DFT results

Li3LaAt6 (C2), neutral At vacancy (site 3 of 3), 30-site supercell; r2SCAN meta-GGA; net spin magnetization integrated over the cell: 1 μB; maximum site-projected spin moment: 0.314 μB
thortveitite-type Mn2P2O7, Bi-for-Mn substitution, 1/8 substitution; mBEEF (remark: not the ground state); net spin magnetization integrated over the cell: 36 μB; maximum site-projected spin moment: 4.631 μB
zinc-blende GaN (F-43m), Cr-for-Ga substitution, 6.25% Cr doping; r2SCAN meta-GGA; net spin magnetization integrated over the cell: 2.926 μB; maximum site-projected spin moment: 2.418 μB
Ba3In2O4S2 (I4/mmm), neutral S vacancy, 33-site supercell; N12; net spin magnetization integrated over the cell: 0.083 μB; maximum site-projected spin moment: 0.016 μB